r2SCAN predicts that the (11-20) surface of CuZnRhO3 (space group R3m) has an IP of 4.92 eV. r2SCAN gives VAlSiO6 (space group #122) an average volume per atom of 16.9 Å3/atom. r2SCAN predicts that Ti2HfO6 (space group #12) has a modulus of rigidity (G) of 47 GPa and a tensile modulus of 123 GPa. r2SCAN predicts that Ta2As (space group P4/nmm) has a magnetic moment per atom of 0.00 Bohr magnetons per atom. learned potential, on a structure that it relaxed and DFT didn't predicts that the (001) facet of Al2Ga2Ru3 (space group #139) has a CO adsorption energy E_ads by machine-learned force field (MLFF-optimised geometry, not re-optimised with DFT) of -0.16 eV. HSE06 predicts that Sr2Si3O8 (space group #14) has a calculated E_gap of 6.21 eV. r2SCAN gives MgBi2Ac4O4 (space group #139) a magnetic moment per atom of 0.00 Bohr magnetons per atom. derived from r2SCAN, and from the RPA on the lowest face (on RPBE's orbitals, with r2SCAN's relaxation) predicts that AlMnSi (space group #107) has a RPA Griffith toughness of 1.22 MPa √m. HSE06+D3 predicts that zinc hydroxyfluoride (Zn(OH)F) (space group #164) has a formation energy from the elements of -1.65 eV per atom. r2SCAN gives Pb3O4 (space group P-421c) a modulus of rigidity (G) of 19 GPa and a tensile modulus of 48 GPa. band alignment in G0W0 (on r2SCAN's bands) predicts that the (0001) facet of Y2Sc2O6H2Se (space group #166) has a G0W0 ionization potential of 2.38 eV and an electron affinity χ at the G_0W_0 level of -0.87 eV. r2SCAN+U predicts that a neutral Mn vacancy in Mn5Ti(PO4)6 (space group P1) has a M_tot(with vacancy) − M_tot(pristine) of -5 μB.